{"compound": "CdZr", "space_group": "P4/nmm", "system": "(110) facet, 8.7 Å thin film", "method": "hybrid DFT (HSE06)", "calculated bandgap [eV]": 0.00}